| Compound | Symmetry | Case | Functional | Remark | Result |
|---|---|---|---|---|---|
| HfCoNiSi2 | F222 | F222 order | PBEsol | - | density of states within about 0.4 eV of the Fermi level 0.625 states/eV per atom; energy relative to the I-4m2 order -7.922 meV/atom |
| V₃Nb₂HfN₆ | P3m1 | under uniaxial strain of +1% in the [112̄0] direction | BLYP | - | density of states within about 0.4 eV of the Fermi level 0.402 states/eV per atom |
| Co₂SrO₃ | Cmmm | antiferromagnetic order between adjacent (001) planes | PW91+U | - | density of states within about 0.4 eV of the Fermi level 0.659 states/eV per atom; largest spin moment on one atom 2.696 μB |
| GaV₂O₄ | Fd3̄m | +2% equibiaxial strain in (110), other strain components zero | AM05 | - | density of states within about 0.4 eV of the Fermi level 0.701 states/eV per atom |
| WIn₈SSe₆ | P3m1 | - | r²SCAN | - | density of states within about 0.4 eV of the Fermi level 0.278 states/eV per atom |
| NiCo₃Fe₄ | P4/mmm | P4/mmm atomic arrangement with 33% mixed pairs | RPBE | - | density of states within about 0.4 eV of the Fermi level 0.881 states/eV per atom; spin polarisation near the Fermi level -65.67 %; largest spin moment on one atom 2.802 μB |
| ZrW4Ti3Si8 | Pm | - | PBE | - | density of states within about 0.4 eV of the Fermi level 0.621 states/eV per atom; spin polarisation near the Fermi level -0.11 %; largest spin moment on one atom 0.070 μB |
| VNi3Si8 | Cmmm | - | PBEsol | - | density of states within about 0.4 eV of the Fermi level 0.437 states/eV per atom |
| Co₈Nb₃Ta | P3m1 | treated as non-magnetic | r²SCAN | - | density of states within about 0.4 eV of the Fermi level 1.385 states/eV per atom |
| Mo₂VN₃ | P6₃/mmc | - | PBE | - | density of states within about 0.4 eV of the Fermi level 0.489 states/eV per atom; energy relative to the P-6m2 order -13.21 meV/atom |
| In₃Ga₂BN₆ | Amm2 | - | WC | doubtful | density of states within about 0.4 eV of the Fermi level 0.117 states/eV per atom |
| Ag₄C₂N₃F₃ | P6̄2m | - | PBE+D3(BJ) | - | density of states within about 0.4 eV of the Fermi level 0.451 states/eV per atom |